First-principles data

PBEsol predicts that orthorhombic Co₆Fe₆NiPd (Amm2) has a mean distance from Ni to its 14 nearest neighbours of 2.675 Å.